Simulation summary

HF-mediated Si–O bond scission in the SiO2 model cluster SiF3-OSiH3 in water, associative pathway, 4 additional explicit waters, etchant concentration 1 mol/L by DLPNO-CCSD(T)/CBS//B3LYP-D4 plus ωB97M-V/SMD solvation (remark: this method missed its lab check) → ΔG of the product complex vs. separated reactants (25 °C) 5.0 kJ/mol
SiCl3 on Ni-terminated δ-Ni2Si(100) (b < a < c setting) with 1.9 PF3 nm⁻² preadsorbed, supercell area of 1.05 nm² by rev-vdW-DF2 → shortest Si–Ni bond length between adsorbate and surface 2.19 angstrom, shortest Cl–Ni bond length between adsorbate and surface 2.32 angstrom, longest Cl-Si bond length in the adsorbate 2.20 angstrom
near-interfacial germanium vacancy in a SiO2/Si0.75Ge0.25 heterostructure ((110) orientation, Si0.75Ge0.25 strained to match Si), 2.6 Å into the Si0.75Ge0.25 from interface 2, at a site bonded to 4 Si, Fermi level at the VBM of Si0.75Ge0.25, against Ge by r²SCAN (remark: one site in one model; not checked against measurements) → formation energy, charge state -1 3.84 eV, formation energy, charge state -2 4.58 eV
Ge (space group Fd-3m, cubic), Pd dopant on the Ge lattice site at the Shockley partial with 90° between its line and Burgers vector, Burgers vector 1/6⟨112⟩, line along ⟨110⟩, glide plane (111), core structure: glide set, with the double-period reconstruction, one defect per 16.1 Å of line by r²SCAN (remark: this method missed its lab check in Si) → E_b to the dislocation (E_b > 0 attractive), E_F − E_VBM = 0.02 eV 0.93 eV, E_b to the dislocation (E_b > 0 attractive), E_F − E_VBM = 0.24 eV 1.12 eV
elementary step N(CH3)2* → CH3NCH2* + H* on the Si-terminated (10-12) surface of NbSi2 at a preadsorbed Si coverage of 13.7 nm⁻², supercell area of 1.53 nm² by harmonic transition-state theory on optB88-vdW//rev-vdW-DF2 (remark: the same calculation in rev-vdW-DF2 missed its lab check on clean surfaces' barriers; the surface itself rearranges; the layer rearranges into a higher form than its reference, and a lower one may exist; the layer has a lower arrangement that the search missed) → log10 of the forward rate constant in s⁻¹ at 200 °C 1.6, log10 of the forward rate constant in s⁻¹ at 300 °C 3.5, log10 of the forward rate constant in s⁻¹ at 400 °C 4.9
Sb_Ta in a-Ta50Si20N30, site average by RPBE on r2SCAN geometries (remark: not checked against measurements; a learned potential made the glass) → formation energy of the substitutional atom, bulk Sb and Ta references 2.84 eV
H-covered Si0.25Ge0.75(001)-2×1, strained to the lattice of Si (−3.0%), reaction H* + H* → H2(g) (recombinative desorption) at neighbouring atoms of two dimers in one row (Si-H and Si-H), cell area 2.36 nm² by r2SCAN+rVV10 (remark: one random arrangement of the alloy; so low a frequency is only rough) → lower limit for the imaginary reaction-coordinate frequency of the activated complex 194 1/cm
hafnon (HfSiO4), B–Si complex (B_{Si}–Si_{Hf}), charge -2, Cs symmetry, local vibrational mode: the 2nd highest of 3, mostly of atoms other than the defect's B, in a phonon gap by HSE06 at r2SCAN's lattice (remark: its lab check passed, but had no case like this) → harmonic vibrational frequency 818 1/cm
monoclinic HfO2 (space group P2_1/c, monoclinic), N–Sc complex (N_{O}–Sc_{Hf}), charge +1, spin 1/2, on the O site with 3 Hf at a mean 2.08 Å, about C1 symmetry, nucleus: O with 3 Hf at 2.05 to 2.11 Å, 2.72 Å from the atom with the most spin by r2SCAN on HSE06 geometries (remark: in a test radical the isotropic part was over 25% off the all-electron value) → ¹⁷O Fermi contact term -11.0 MHz, anisotropic ¹⁷O hyperfine coupling constant b (A∥ = a + 2b) -5.51 MHz
4H-SiC (space group P63mc), As on Si's site next to F on C's site, 4H polytype, charge +1, spin 1/2, on the hexagonal site of Si and the quasi-cubic site of C, about C1 symmetry, nucleus: As with 3 C at 1.96 to 2.00 Å, part of the defect, 3.16 Å from the atom with the most spin by DD-PBE0 on HSE06 geometries (remark: the isotropic part lacks core polarization) → A_iso(⁷⁵As) 815 MHz, axial hyperfine interaction parameter b for ⁷⁵As (where A∥ = a + 2b) 21.7 MHz
OH-terminated α-cristobalite SiO2(101) bearing 4.9 single Si–OH groups per square nanometer, V atom (in Cl2H2O2V; bonded to 2 O and 2 Cl, and to O of the surface) of the adsorbed product of the step O-VOCl2* + H2O → O-VCl2(OH)2* (earlier: VOCl3 binds at O-H and loses Cl as HCl), surface concentration Γ = 0.61 nm⁻² by r2SCAN ΔSCF on r2SCAN+rVV10 geometries (remark: not checked against measurements; the product may have lower forms; less sure for a transition metal in a compound) → initial-state V 2p3/2 core-level shift vs. V bonded to O and 3 Cl in gas-phase VOCl3 0.81 eV
IrO2 (space group P42/mnm), cleavage on the (100) plane, rutile-type structure by r²SCAN (remark: this method missed its lab check; r2SCAN probably overstates the clean faces' magnetism; leaves out plastic flow and lattice trapping) → Griffith fracture toughness K_Ic (min. over crack front orientations) 1.05 MPa m^0.5, maximum Griffith mode-I fracture toughness over crack-front directions 1.20 MPa m^0.5
amorphous indium gallium zinc oxide with an atomic ratio of In:Ga:Zn = 1:3:2, Zn atom (bonded to 4 O; 3.01 Å from the defect) at interstitial H (charge +1; as a hydroxyl; nearest metals Ga at 2.4 Å, Zn at 2.6 Å, Ga at 2.7 Å, Ga at 2.9 Å and Zn at 3.0 Å) by r²SCAN (remark: such values missed their lab check; a learned potential made the glass) → C_Q(⁶⁷Zn) 16.8 MHz, η_Q 0.60
attack of HF(aq) that breaks the Si–N bond of Si(OH)3-NH2 (a cluster representing silicon nitride), no extra explicit H2O, [etchant] = 1 M, associative mechanism by LC-ωPBE-D3(BJ)/SMD//B3LYP-D4 (remark: this method missed its lab check; ωB97M-V's Si-N barriers are far below those from measured etch rates) → overall free-energy barrier ΔG‡ (25 °C, largest climb from the reactants or any earlier minimum) 26.2 kJ/mol, log10 of the per-bond transition state theory rate in s⁻¹ at 25 °C in 1 M etchant 8.2
gas-phase ion-pair formation e⁻ + GeCl2(SMe2) → GeCl2⁻ + Me2S⁺ + e⁻ by CCSD(T)//ωB97X-D3(BJ) (remark: not checked against measurements) → 0 K thermochemical limit for the reaction 8.00 eV
hydroxyl-covered anatase TiO2(001) with a terminal OH density of 4.7 × 10¹⁴ cm⁻², Br atom (bonded to Hf, and to Ti of the surface; one of 4 alike) of intact adsorbed HfBr4, surface concentration Γ = 0.78 nm⁻² by PBEsol ΔSCF on r2SCAN+rVV10 geometries (remark: its lab check passed, but had no case like this; the real surface's full reconstruction is left out) → Br 3d5/2 BE (vs. E_vac of the adsorbate-free surface, one-point calibration to experiment) 74.14 eV
hydroxyl-terminated α-Al2O3(0001) at a bridging OH coverage of 15.3 nm⁻², W atom (in Cl3HOW; bonded to O and 3 Cl, and to 3 O of the surface) of the adsorbed product of the step O-WCl4* + H2O → O-WCl3(OH)* + HCl (earlier: WCl5 binds at O-H and loses Cl as HCl), surface concentration Γ = 0.73 nm⁻² by HSE06 ΔSCF on r2SCAN+rVV10 geometries (remark: its lab check passed, but had no case like this; its calibration, in a metal, may not carry over; the product may have lower forms; about the mean of a spin-split line; less sure for a transition metal in a compound) → W 4f7/2 BE (vs. E_vac of the adsorbate-free surface, one-point calibration to experiment) 39.09 eV
AlN(0001) slab with three F adatoms per four first-layer Al atoms, surface Al atom (bonded to F and 3 N; 1.7 Å below the adsorbate-free surface's top heavy atom; one of 5 alike) beside intact adsorbed SiH2Cl2, surface concentration Γ = 1.00 nm⁻² by r2SCAN ΔSCF on r2SCAN+rVV10 geometries (remark: its lab check passed, but had no case like this; the slab has an unscreened polarization field; the slab's own field lowers the top's lines by roughly 0.55 eV against the substrate's; its calibration, in a metal, may not carry over; at best metastable, as a reacted form is lower; a bond of the surface opens) → Al 2p3/2 BE (vs. E_vac of the adsorbate-free surface, one-point calibration to experiment) 79.67 eV
the reaction TiCpCl3* + H* → TiCl3* + CpH* on Si/Ti-terminated Ti5Si3(0001) by r2SCAN+rVV10//rev-vdW-DF2 (remark: this method puts whole depositions too far uphill; run without spin, with rev-vdW-DF2's change with spin added; the program warned about an electronic state) → reaction energy for separately adsorbed reactants and products -0.42 eV
isolated slab with 6 metal-atom layers built from bulk P42/nmc Hf0.5Zr0.5O2 in the (001) orientation, indexing cell: 3.6 × 3.6 × 5.2 Å, cation order: alternating Hf/Zr planes, biaxial strain: +1.5%, adsorbates: none by HSE06 on r2SCAN+rVV10 geometries (remark: not checked against measurements) → total energy of the uncleaved crystal at matching strain relative to that of undeformed monoclinic bulk (space group P21/c) 156.0 meV per cation
a Si vacancy near the interface of Hf0.5Zr0.5O2/SiO2 on Si(001), 1.7 Å into the Si from interface 1, the upper (001) face of Si against SiO2, at a site bonded to 4 Si by HSE (remark: one site in one model; a nearby site is lower; a lower state of another sort isn't counted; the defect moves or rebonds away from this site; includes a wider rearrangement of the stack; this method missed its lab check) → effective U for charge state +1 -0.11 eV, effective U for charge state 0 1.48 eV
InGaZnO4 glass, one N2 molecule, site of lowest insertion energy in one supercell, nearest atom of the unperturbed glass 2.47 Å from its center, tightest contact N–Zn 2.47 Å by rev-vdW-DF2 on r2SCAN+rVV10 geometries (remark: not checked against measurements; a learned potential made the glass) → solution energy (relative to the free gas, negative if bound) 0.62 eV
bare Mo(110), ordered monolayer of the carboxylic acid C8H8O2 (R-COOH → RCOO* + ½ H2, R = benzyl), 3.58 molecules per nm², 1 per cell by r2SCAN+rVV10 on rev-vdW-DF2 geometries (remark: not checked against measurements) → work function of the bare surface 4.76 eV
MgO (space group Fm-3m, cubic), C replacing O, total spin moment of 0 μB in the +4 charge state and 1 μB in the +3 charge state by r²SCAN (remark: it has rearranged away from the named sites; one charge is never the lowest (negative U); an unsure charge correction; such values missed their lab check) → reorganisation energy λ for q = +4, starting at the q = +3 equilibrium geometry 2.01 eV, Huang–Rhys S of the final charge state +4 after a vertical transition at the geometry of charge state +3 29, effective phonon frequency ħΩ for charge state +4 in the +4/+3 configuration coordinate diagram 66 meV, reorganisation energy λ for q = +3, starting at the q = +4 equilibrium geometry 2.89 eV, Huang–Rhys S of the final charge state +3 after a vertical transition at the geometry of charge state +4 56, effective phonon frequency ħΩ for charge state +3 in the +4/+3 configuration coordinate diagram 48 meV
a 3-atom Co cluster on Si(111), with one H on each top Si atom, lowest form found, including any reaction with the surface by r2SCAN+rVV10 (remark: an atom lies within the surface; the lowest form lies wholly beneath the top layer; it reacts with the surface, and a lower structure may well be missing) → d_min to surface Si 2.26 angstrom, Hirshfeld-partitioned net spin moment on the supported cluster 2.7 μB
adsorbate-free Cu (111) facet, C atom (in C2H6Al; bonded to 3 H and Al; one of 2 alike) of the adsorbed product of the step AlMe3 → AlMe2* + Me*, surface concentration Γ = 1.14 nm⁻² by r2SCAN+rVV10 (remark: the product may have lower forms) → shortest C–H bond 1.09 angstrom, maximum C–H bond length 1.10 angstrom, C-Al bond distance 1.97 angstrom, z − z(top heavy atom of the adsorbate-free surface) 3.2 angstrom
amorphous In-Ga-Zn oxide (In:Ga:Zn = 1:2:1), O atom (bonded to 1 In, 1 Ga and 2 Zn; 3.78 Å from the defect) at an O vacancy with one H 3.3 Å away (charge -1; as H on metal; the missing O was bonded to 2 Ga and 1 Zn; the metals nearest to the vacant site are In at 1.5 Å, Ga at 1.8 Å, Zn at 2.1 Å, In at 3.2 Å and Ga at 3.3 Å) by r²SCAN (remark: not checked against measurements; a learned potential made the glass; metals trap two of the electrons, and in HSE06 such forms are almost never as stable as charge +1; without the cell's charged background, about 0.2 eV higher per unit of positive charge; with the core hole its sign may differ) → initial-state contribution to the O 1s binding energy shift from the average over O atoms in the defect-free film -0.16 eV, O 1s binding energy shift without final-state effects, relative to the same atom in the absence of the defect -0.04 eV
bare (100)-oriented ZrN surface, ordered monolayer of the amine C4H11N (R-NH2 → RNH2*, R = butyl), coverage 3.82 molecules nm⁻², 2 per surface cell by optB88-vdW on rev-vdW-DF2 geometries (remark: not checked against measurements; noisy by about 0.05 eV) → work function of the bare surface 2.70 eV
reaction CoCp(CO)2* → Co(cyclo[CCHCHCHCH])(CO)2* + H* on Si-terminated CoSi2(111) precovered with 6.1 Co per nm², supercell area of 1.49 nm² by rev-vdW-DF2 (remark: this method missed its lab check on clean surfaces' barriers) → transition-state energy relative to the gas-phase reactant -2.40 eV, ΔE_TS relative to the clean surface (gas-phase reference for both) -1.87 eV
gaseous IrCp(C2Me2)(CO), name: (2-butyne)(carbonyl)(cyclopentadienyl)iridium by G0W0@ωB97X-D3(BJ)//ωB97X-D3(BJ) (remark: not checked against measurements) → binding energy of occupied level 7 counted down from the HOMO, degenerate levels counted once 10.8 eV, binding energy of occupied level 8 counted down from the HOMO, degenerate levels counted once 10.9 eV, binding energy of occupied level 9 counted down from the HOMO, degenerate levels counted once 13.5 eV, binding energy of occupied level 10 counted down from the HOMO, degenerate levels counted once 14.0 eV, binding energy of occupied level 11 counted down from the HOMO, degenerate levels counted once 14.3 eV, binding energy of occupied level 12 counted down from the HOMO, degenerate levels counted once 14.4 eV
amorphous In-Zn oxide (In:Zn = 2:1), hydroxyl's O at interstitial H (charge -1; with two electrons trapped on metals) by LAK ΔSCF on r2SCAN geometries (remark: a learned potential made the glass; without the cell's charged background, about 0.2 eV higher per unit of positive charge; most sites may ionize in a larger cell; some sites aren't minima in HSE06; most sites include a lasting rearrangement of the glass; most sites are probably less stable than at charge +1) → avg. ΔBE(O 1s) (33 sites, vs. mean O BE of the defect-free film) 1.24 eV, O 1s core-level binding energy shift relative to the O average in the defect-free film (minimum over 33 sites) 0.54 eV, O 1s core-level binding energy shift relative to the O average in the defect-free film (maximum over 33 sites) 1.95 eV, average O 1s binding energy shift of the 6 O atoms coordinated by 2 In, with respect to the O average in the defect-free film 1.14 eV, O 1s core-level shift (CLS) from the mean O 1s binding energy of the defect-free film, averaged over the 7 sites with 2 In and 1 Zn nearest neighbours 1.46 eV, average O 1s binding energy shift of the 6 O atoms coordinated by 3 In, with respect to the O average in the defect-free film 1.19 eV
WS2 (2H polytype, P63/mmc) containing 7.7×10²⁰ Zr atoms per cm³ on 4.17% of its W lattice sites, layered bulk, neutral dopants in a periodic supercell, undoped r2SCAN+rVV10 lattice parameters, without SOC by TASK on r2SCAN+rVV10 geometries (remark: not checked against measurements; its carriers just fill a band of the ordered array, and might be free in a random alloy) → E_c(0.25 of K→H) − E_CBM in the undoped host 0.022 eV, Δ(E_valley − E_CBM) on doping for the conduction valley at fraction 0.25 from K toward H 0.042 eV